{"compound": "HfO2 (polar orthorhombic, No. 29) doped with Mg and Ta on 3.12% and 6.25% of the cation sites respectively", "system": "zero pressure, one Hf29Ta2MgO64 SQS", "method": "HSE06", "mean static permittivity (at fixed strain)": 21.4, "static permittivity along the long axis a (at fixed strain)": 18.8, "static permittivity along b (at fixed strain)": 23.3, "static permittivity along the polar axis c (at fixed strain)": 22.0}